{"compound": "Sn₂S₃Se", "space_group": "Cm", "system": "atomically thin sheet, 1 monolayer", "method": "rev-vdW-DF2", "calculated smallest valence-to-conduction band gap at the same k-point [eV]": 1.067}
{"compound": "(10-10) Pt₃Pd₂Cu surface", "space_group": "P-3m1", "system": "thickness t = 4.7 Å", "method": "DFT (r2SCAN)", "work function φ [eV]": 5.43}
{"compound": "(0 1 0) MnFe₂Ga surface", "space_group": "Immm", "system": "thickness t = 8.0 Å", "method": "hybrid DFT (HSE06)", "magnetization M [μB/atom]": 2.36}
{"compound": "Pd₆AuZn₂", "system": "(010)-cut slab, ~11 Å thick ({001} of the parent tetragonal lattice), outermost Pd replaced by Cu", "method": "HISS", "calculated band gap [eV]": 0.00}
{"compound": "FrNa₂Cu₃P₂", "space_group": "R-3m", "system": "point defect Rb_Fr, 1 of 4 replaced", "method": "DFT (r2SCAN)", "unit-cell edge length a [Å]": 5.222, "cell length c [Å]": 23.44, "⟨d⟩ from the doped site to its 18 NNs [Å]": 3.904, "relative change in mean atomic volume [%]": -2.577}
{"compound": "(10-10) LiRhSe₂ surface", "space_group": "P-3m1", "system": "thickness t = 16.3 Å", "method": "DFT (r2SCAN)", "E_surf [J m⁻²]": 0.80}
{"compound": "(10-10) LuRhSn surface", "space_group": "P-62m", "system": "thickness t = 6.5 Å", "method": "DFT (r2SCAN)", "density of states within about 0.2 eV of the Fermi energy [states/eV per atom]": 0.728}
{"compound": "CaFePN", "space_group": "P4/nmm", "system": "point defect Na_Ca, 1 of 8 replaced", "method": "hybrid DFT (HSE06)", "density of states within about 0.4 eV of the Fermi energy [states/eV per atom]": 0.123}
{"compound": "rock salt HfB", "space_group": "Fm-3m", "method": "DFT (r2SCAN)", "density of states within about 0.4 eV of the Fermi energy [states/eV per atom]": 0.560}
{"compound": "(1 0 0) Rb₂CuAuCl₆ surface", "space_group": "I4/mmm", "system": "thickness t = 10.5 Å", "method": "hybrid DFT (HSE06)", "calculated band gap [eV]": 1.57}
{"compound": "SrInGaS₄", "space_group": "I222", "method": "hybrid DFT (HSE06)", "cell volume per atom [A^3/atom]": 25.2}
{"compound": "Sr₃Al₃Ge₂SbO₁₄", "space_group": "P321", "system": "point defect Na_Sr, 1 of 6 replaced", "method": "optB88-vdW", "total magnetization of the cell [μ_B]": 0.998, "max. atomic spin moment m_s [μ_B]": 0.101}
{"compound": "LiRuO3", "space_group": "Pnma", "system": "(001) surface, 10.0 Å film", "method": "HISS", "ionisation energy [eV]": 6.71}
{"compound": "MgHgSe₂", "space_group": "I-42d", "method": "PBEsol0", "calculated widest band gap in the vicinity of the Fermi level [eV]": 2.165, "calculated energy of the lowest unoccupied state relative to the highest occupied state [eV]": 2.165}
{"compound": "Sr₅Mg₄Zn", "space_group": "P4/mmm", "system": "point defect Hg_Zn, 1 of 4 replaced", "method": "DFT (r2SCAN)", "unit-cell edge length a [Å]": 4.049, "cell length c [Å]": 21.50, "⟨d⟩ from the doped site to its 8 NNs [Å]": 3.435, "relative change in mean atomic volume [%]": 0.297}
{"compound": "Ge₅Si₁₁", "space_group": "P3m1", "method": "GFN1-xTB (tight binding)", "calculated energy of the lowest unoccupied state relative to the highest occupied state [eV]": 0.183}
{"compound": "(1 0 0) ZrV₂B₂ surface", "space_group": "I4/mmm", "system": "thickness t = 10.2 Å", "method": "DFT-LDA", "density of states within about 0.2 eV of the Fermi energy [states/eV per atom]": 0.684}
{"compound": "Zr₂Ta₂MoC₅", "space_group": "Cm", "system": "point defect P_C (next to 6 Ta), 1 of 15 replaced", "method": "OFR2", "remark": "doubtful: it includes the strain energy of another functional's geometry", "energy of substitution [eV]": 1.25}
{"compound": "ScAl₃As₄S₁₆", "space_group": "I-4", "method": "hybrid DFT (HSE06)", "formation energy per atom [eV atom⁻¹]": -0.56}
{"compound": "K₂MnSe₂", "space_group": "Ibam", "system": "neutral point defect V_K, 30-atom supercell", "method": "DFT (PBEsol)", "remark": "not the ground state", "total magnetization of the cell [μ_B]": 29, "max. atomic spin moment m_s [μ_B]": 4.170}
{"compound": "ScSbSeTe₂", "space_group": "C2/m", "system": "atomically thin sheet, 1 monolayer", "method": "MS1", "electron affinity [eV]": 4.13}
{"compound": "Ca₂GeP₂", "space_group": "Cmc2₁", "system": "neutral point defect Liᵢ, 30-atom supercell, referenced to the pure elements", "method": "PET-OMAD-S (machine-learned potential)", "defect formation energy [eV]": -0.29}
{"compound": "Rb₂CaAgF₆", "space_group": "P4/mmm", "system": "neutral point defect V_F (next to 2 Ca), 30-atom supercell", "method": "DFT (PBEsol)", "mean radial displacement of the defect's first coordination shell (positive outward) [Å]": 0.117, "maximum host-atom displacement [Å]": 0.588}
{"compound": "Sn₂Pt₃SSe₉", "space_group": "P3m1", "system": "neutral point defect V_Se (site 3 of 9), 45-atom supercell", "method": "HISS", "calculated widest band gap in the vicinity of the Fermi level [eV]": 0.245, "calculated energy of the lowest unoccupied state relative to the highest occupied state [eV]": 0.000}
{"compound": "La₄Te₇", "space_group": "Cmm2", "system": "point defect I_Te (5-fold site), 1 of 21 replaced", "method": "BEEF-vdW", "density of states within about 0.4 eV of the Fermi energy [states/eV per atom]": 0.232}
{"compound": "Ag₄SnSe₅", "system": "(001)-cut slab, approximately 8 Å thick, with Pb on the outermost Sn sites", "method": "DFT (PBEsol)", "mean distance to the closest neighbouring atom [Å]": 2.674, "thickness t measured between outermost atomic centres [Å]": 5.806, "nearest-neighbor distance between a substituted site and the rest of the film [Å]": 2.903}
{"compound": "B1 ScSe", "system": "point defect Ge_Sc, 1 of 16 replaced", "method": "vdW-DF-cx", "remark": "doubtful: it includes the strain energy of another functional's geometry", "energy of substitution [eV]": 3.43}
{"compound": "TaW3S2Se6", "space_group": "Pm", "method": "TASK", "density of states within about 0.4 eV of the Fermi energy [states/eV per atom]": 0.216}
{"compound": "SrMgPdZn", "space_group": "R3m", "system": "neutral point defect Pd_Mg, 32-atom supercell, referenced to the pure elements", "method": "DFT (PBEsol)", "defect formation energy [eV]": -0.40}
{"compound": "Cr4Ga", "space_group": "I4/m", "system": "V substituting for Cr, 8.33% V", "method": "r²SCAN+rVV10", "remark": "doubtful: the average over energy may be far from the value at the Fermi level itself, and can even change the other way", "density of states within about 0.4 eV of the Fermi energy [states/eV per atom]": 0.661}
{"compound": "BiGaSnTe", "space_group": "R3m", "system": "neutral Bi vacancy, 28-atom cell, from the pure elements", "method": "rVV10", "defect formation energy [eV]": 0.55}
{"compound": "fcc Cu", "method": "DFT (PBEsol)", "density of states within about 0.4 eV of the Fermi energy [states/eV per atom]": 0.293}